RuSeS (space group #43) was studied in r2SCAN, where its effective mass of electrons equals 0.60 m₀.
CaPtBi2 (space group #129) was studied in r2SCAN+rVV10, where its imaginary part of the dielectric constant due to interband transitions at 0.5 eV equals 76, its imaginary part of the dielectric constant due to interband transitions at 0.75 eV equals 52, its imaginary part of the dielectric constant due to interband transitions at 1 eV equals 43, its imaginary part of the dielectric constant due to interband transitions at 1.25 eV equals 25, its imaginary part of the dielectric constant due to interband transitions at 1.5 eV equals 18 and its imaginary part of the dielectric constant due to interband transitions at 2 eV equals 9.9.
Within r2SCAN, Sr2Pd2Sn (space group #15) is found to have an abs(CQ) for Pd of 194 MHz, a frequency of the uppermost Pd NQR line of 57.1 MHz, an electric field gradient Vzz at Sn of 1.07 ×10²¹ V/m² and a Sn quadrupolar asymmetry parameter ηQ of 0.70.
Within r2SCAN, ScVB3 (space group #63) is found to have an abs(CQ) for V of 5.95 MHz and a frequency of the uppermost V NQR line of 1.18 MHz.